Calculated properties

Within HSE06@PBE, ordered K0.5Li0.5NbSe2 (space group P-3m1, trigonal) (+1% uniaxial deformation along [11-20]) is found to have a theoretical band gap of 1.02 eV.